Calculated properties

Q: What does B2GP-PLYP-D3(BJ)//ωB97X-D3(BJ) give for the gas-phase dissociative ionization e⁻ + Sn(CH2Ph)Cl3 → Sn(CH2Ph)Cl2⁺ + Cl + 2 e⁻ (remark: not checked against measurements)?
A: The thermodynamic threshold energy at 0 K is 11.03 eV.

Task: estimate the rev-vdW-DF2 result for the surface step SiCl<sub>3</sub>I(ads) → SiCl<sub>3</sub>(ads) + I(ads) on CsCl-structured RuSi(110) with mixed Ru/Si termination.
Answer: transition-state Si–I bond length for the bond being broken 2.64 Å, absolute value of the transition-state imaginary frequency, frozen slab 75 cm-1, q<sub>ads</sub>(TS), net Bader charge -0.10 e and ΔE<sub>ZPE</sub>‡ for the forward reaction -0.03 eV

Q: What does RPA@PBEsol//r2SCAN+rVV10 give for SiH<sub>4</sub> adsorbed on the bare (110) facet of W (0.88 intact molecules per nm²) (remark: not checked against measurements; the RPA's k-mesh may be too coarse; partly dissociated, with a bond stretched by over 18%; at best metastable, as a reacted form is lower in r2SCAN+rVV10)?
A: The E<sub>slab</sub>+ads − E<sub>slab</sub> − E<sub>ads</sub>,free is -2.57 eV.

Task: estimate the PBEsol ΔSCF on r2SCAN+rVV10 geometries result for an N atom (in C6H14NSi; bonded to 2 C and Si) of reacted SiH3(NiPr2) (split into C6H14NSi (on O and Ru) and 3 × H (on Ru)) on Ru(0001) slab with an ordered (2×2) overlayer of O adatoms in threefold hcp positions (¼ monolayer) (θ = 0.99 nm⁻²) (remark: not checked against measurements; other products may be lower).
Answer: chemical shift of the nitrogen 1s binding energy relative to nitrogen bound to 2 C and Si in SiH<sub>3</sub>(NiPr<sub>2</sub>) vapour, after adding the work function that the surface has before adsorption -0.71 eV

Task: estimate the rev-vdW-DF2 result for Mo(NH<sub>2</sub>)(CO)<sub>3</sub>* on the Mo/N-terminated β-Mo<sub>2</sub>N(001) surface (remark: this method missed its lab check).
Answer: formation energy relative to Mo(s), CH<sub>4</sub>(g), H<sub>2</sub>O(g), NH<sub>3</sub>(g) and H<sub>2</sub>(g) 2.63 eV

Task: estimate the r²SCAN result for polar o-Hf<sub>0.5</sub>Zr<sub>0.5</sub>O<sub>2</sub> with 9.38% of the cations replaced by Ti (zero stress, one Zr<sub>15</sub>Hf<sub>14</sub>Ti<sub>3</sub>O<sub>64</sub> special quasirandom structure (SQS)) (remark: not checked against measurements).
Answer: average ion-clamped dielectric constant ε<sub>∞</sub> 5.02

Q: What does r²SCAN give for a Zn atom (bonded to 4 O; 3.76 Å from the defect) at interstitial H (charge +1; as a hydroxyl; nearest metals Ga at 2.4 Å, In at 2.7 Å, Ga at 2.8 Å, In at 2.8 Å and In at 2.8 Å) in amorphous oxide with a metal composition of In:Ga:Zn = 4:2:3 (remark: not checked against measurements; a learned potential made the glass; without the cell's charged background, about 0.2 eV higher per unit of positive charge; with the core hole its sign may differ)?
A: The Zn 1s binding energy shift without final-state effects, relative to the Zn average in the defect-free film is 0.23 eV and the initial-state Zn 1s core-level binding energy shift relative to the same atom in the defect-free structure is 0.04 eV.

Task: estimate the PBE0-D3(BJ) result for the gas-phase reaction Hf(OH)3 → Hf(OH)2 + OH (remark: not checked against measurements).
Answer: bond dissociation enthalpy, ΔH_298 521.4 kJ mol⁻¹ and ΔS<sub>rxn</sub> at 298 K and 1 bar 125 J/(mol K)

Task: estimate the RPBE//rev-vdW-DF2 result for the reaction CH3CH* → CH2CH* + H* on Al/Ni-terminated NiAl(110) (remark: not checked against measurements).
Answer: reaction energy for separately adsorbed reactants and products 0.11 eV

Task: estimate the LDA result for HfO<sub>2</sub>:(Nb,N) in the polar Pca2₁ phase, 12.5% cation-site Nb and 6.25% anion-site N (at zero stress, single quasirandom Hf<sub>28</sub>Nb<sub>4</sub>O<sub>60</sub>N<sub>4</sub> supercell without domain walls, tensor axes: 1 long axis, 3 along P (P = 0 in fluorite)) (remark: not checked against measurements).
Answer: C<sub>11</sub> 434 GPa, C<sub>22</sub> 424 GPa, C<sub>33</sub> 416 GPa, C<sub>23</sub> 147 GPa, C<sub>13</sub> 137 GPa and C<sub>12</sub> 171 GPa

Task: estimate the ωB97M(2)//PBE0-D3(BJ) result for the gas-phase reaction LaCp2(tBu) → LaCp2 + tBu (remark: not checked against measurements).
Answer: bond dissociation enthalpy, ΔH_298 232.5 kJ mol⁻¹

Task: estimate the r²SCAN result for interstitial O in amorphous In-Ga-Zn oxide (In:Ga:Zn = 1:1:2) (charge -2, as an oxide ion, with O bonded to Ga at 1.91 Å, Ga at 1.94 Å, Zn at 2.01 Å, Zn at 2.01 Å) (remark: a learned potential made the glass).
Answer: highest harmonic vibrational frequency of the defect atoms (host fixed) 597 cm-1 and net Bader charge of that oxygen atom -1.31 e

Task: estimate the r2SCAN+rVV10 result for the clean GaN(10-10) surface with an adsorbed Ta_6 cluster (remark: this method missed its lab check; reactions weren't searched for, so a lower one may exist).
Answer: energy difference E(surface bonds broken) − E(lowest intact form) -1.38 eV

Q: What does optB88-vdW//rev-vdW-DF2 give for the elementary step BH* → B* + H* on O/Mo(110) (O precoverage 8.0 nm⁻²) (supercell area of 1.12 nm²) (remark: the same calculation in rev-vdW-DF2 missed its lab check on clean surfaces' barriers; the barrier may be too high, as the path starts above the reactants' lowest state)?
A: The E<sub>a</sub> from the adsorbed reactant is 0.65 eV, the reverse activation barrier from the separately adsorbed products is 0.45 eV and the TS energy shift, covered minus clean surface, gas-referenced is 0.64 eV.

Q: What does r2SCAN+rVV10 give for an O dangling bond (backed by one Hf) near the interface of amorphous HfO2 on monolayer WS2 (2.0 Å into the amorphous HfO2 from interface 1) (remark: one site in one model; the same calculation in HSE06 missed its lab check)?
A: The +1/-1 transition energy above the valence-band top of single-layer WS<sub>2</sub> is 0.05 eV.

Task: estimate the rev-vdW-DF2 result for the dissociation of adsorbed CH<sub>3</sub>NHC into adsorbed CH<sub>3</sub>NC and H on the Al/Co-terminated CoAl(110) surface.
Answer: transition-state N–H bond length for the bond being broken 1.39 Å, absolute value of the transition-state imaginary frequency, frozen slab 1197 cm-1, q<sub>ads</sub>(TS), net Bader charge -0.72 e and ΔE<sub>ZPE</sub>‡ for the forward reaction -0.20 eV